Computed values

otherwise chlorine-terminated Si(001)-2×1 surface, reaction SiH2Br2(g) → SiH2Br* + Br* (dissociative adsorption) at the two atoms of one dimer (bare Si and bare Si), 2.36 nm² cell
functional: transition-state theory on rev-vdW-DF2//r2SCAN+rVV10
remark: r2SCAN+rVV10 missed its lab check on barriers
log10 of the rate of crossing the barrier in s⁻¹ (from the gas at 1 Torr, per free site, 600 °C): 4.3
log10 of the rate of crossing the barrier in s⁻¹ (from the gas at 1 Torr, per free site, 800 °C): 3.7
log10 of the rate of crossing the barrier in s⁻¹ (from the gas at 1 Torr, per free site, 1000 °C): 3.3
log10 of the rate constant of crossing the barrier in s⁻¹ (from the adsorbed state, 400 °C): 11.3
log10 of the rate constant of crossing the barrier in s⁻¹ (from the adsorbed state, 600 °C): 11.4
log10 of the rate constant of crossing the barrier in s⁻¹ (from the adsorbed state, 800 °C): 11.6

hydroxylated (101) surface of α-cristobalite SiO<sub>2</sub> with 4.9 single silanol groups nm⁻², etch step (*CH2)(*O)2SiF + HCl(g) → (*O)2SiClF + *CH3 (HCl breaking the Si-C back bond; CH2 in place of one of the site's O neighbours), 1.63 nm² cell
functional: transition-state theory on RPBE//r2SCAN+rVV10
remark: r2SCAN+rVV10 missed its lab check on barriers
log10 of the rate of crossing the barrier in s⁻¹ (from the gas at 1 Torr, per free site, 25 °C): -36.0
log10 of the rate of crossing the barrier in s⁻¹ (from the gas at 1 Torr, per free site, 250 °C): -19.4
log10 of the rate of crossing the barrier in s⁻¹ (from the gas at 1 Torr, per free site, 600 °C): -10.5
log10 of the rate constant of crossing the barrier in s⁻¹ (from the adsorbed state, 25 °C): -28.1